Calculated properties

ordered Rb$_{0.5}$Na$_{2.5}$As [#71] (-1% biaxial strain in the (010) plane) was studied in PBEsol, where its volume equals 31 Å³ per atom.
Within PBEsol+SOC, PuCo$_3$C [#221] (remark: doubtful) is found to have a magnetic moment of 0.0 μB per atom.